Computed values

Formula & Case & Method & Remark & Result \\
\hline
the reaction CHNH* → HCN* + H* on Al/Ni-terminated NiAl(110) & - & optB88-vdW//rev-vdW-DF2 & not checked against measurements & reaction energy with each species adsorbed separately 0.22 eV \\
the reaction CH3CH2CH3* → CH3CH2CH2* + H* on Rh(111) & - & optB88-vdW//rev-vdW-DF2 & not checked against measurements & reaction energy with each species adsorbed separately 0.23 eV \\
dissociation of adsorbed SiH$_{3}$F into adsorbed SiH$_{2}$F and H on W(110) & - & RPBE//rev-vdW-DF2 & not checked against measurements & reaction energy with each species adsorbed separately -0.35 eV \\
threefold-coordinated (sp²) amorphous BN & reaction B-N + HF → B-F + H-N of one molecule with one B-N bond, at one 1.44 Å bond picked as typical, with the attacked B bonded to 3 N, and the leaving N to 3 B at angles of 104° and 120° to the bond & r²SCAN on r²SCAN+rVV10 geometries & the same calculation in r2SCAN+rVV10 missed its lab check on reaction energies; the glass is a bond-switching model; the molecule falls apart with no barrier & ΔE$_{r}$ with respect to the isolated gas molecule and the empty glass host (exothermic if < 0) -0.67 eV \\
amorphous HfO$_{2}$ surface bearing 6.7 OH groups per nm² & reaction O-H* + Ru(EtCp)2 → O-Ru(EtCp)* + EtCpH (Ru(EtCp)2 = bis(ethylcyclopentadienyl)ruthenium) at a full inhibitor layer of butanethiol (bound by BuSH + OH* → C4H9S* + H2O; 3.3 per nm²), 1.19 nm² cell & rev-vdW-DF2//r²SCAN+rVV10 & not checked against measurements; one patch of a glass that a learned potential made & reaction energy from the separated reactants to the adsorbed products 0.61 eV \\
the reaction Ru(CO)4* → Ru(CO)3* + CO* on Ru/Si-terminated CsCl-type RuSi(110) & - & optB88-vdW//rev-vdW-DF2 & this method puts whole depositions too far uphill & reaction energy with each species adsorbed separately -0.38 eV \\
surface reaction Si$_{2}$H$_{6}$* + Br* → SiH$_{3}$SiH$_{2}$* + HBr* on the Si-terminated (111) surface of C54 TiSi$_{2}$ & - & rev-vdW-DF2 & not checked against measurements & reaction energy with each species adsorbed separately 0.86 eV \\
reaction H2* + F* → HF* + H* on Mo/N-terminated β-Mo2N(001) & - & RPBE//rev-vdW-DF2 & not checked against measurements & reaction energy with each species adsorbed separately 1.09 eV \\